Computed values

| Crystal | Symmetry | Theory | Remark | Magnetic moment per atom [μB/atom] | measured |
|---|---|---|---|---|---|
| LuO9Ta3 | No. 11 | DFT-r2SCAN | - | 0.00 | - |
| F3LiV | No. 161 | DFT-r2SCAN | the magnetic order is undecided | 0.60 | - |
| Ag2HgSnSe3S | Cm | r2SCAN+rVV10 | - | 0.00 | - |
| AlInP2 | No. 115 | DFT-r2SCAN | - | 0.00 | - |
| β-strontium orthosilicate | - | DFT-HSE06 | - | 0.00 | - |
| tungsten ditelluride | No. 31 | vdW-DF3-opt2 | - | 0.00 | - |
| MgO12P3TiV | No. 161 | r2SCAN+U | the magnetic order is undecided | 0.11 | - |
| ThCr2Si2-type LaCo2P2 | I4/mmm | DFT-r2SCAN | the magnetic order is undecided | 0.27 | saturation moment per atom = 0.16 μB |